{"formula": "clean monoclinic HfO₂(001) slab", "case": "C atom (in C2H5; bonded to 3 H and C) of reacted AlEt3 (split into C4H10Al (on Hf and O) and C2H5 (on Hf)), coverage 0.95 per nm²", "xc": "r²SCAN+rVV10", "remark": "the surface is metastable, as it has a lower form; other products may be lower", "d(C–H) [Å]": 1.09, "C–C bond length [Å]": 1.53, "perpendicular height above the outermost heavy atom of the adsorbate-free substrate [Å]": 1.5}